formula  symmetry  system  theory  result
rhombohedral Cs3Rb2AuSbP  R3m  -  hybrid DFT (HSE06)  theoretical smallest direct gap 1.887 eV; hole mass (harmonic mean over directions) 1.017 m_e
monoclinic Pt4AgPdGe2  Cm  -  DFT (PBEsol)  energy of formation -0.29 eV per atom
tetragonal MgCu2TiS4  I-4  -  hybrid DFT (HSE06)  theoretical smallest direct gap 2.534 eV
monoclinic AlNi  C2/m  ε_biax = -1.5% in the (001) plane  MS-B86bl  density of states within about 0.2 eV of the Fermi level 0.365 states/eV per atom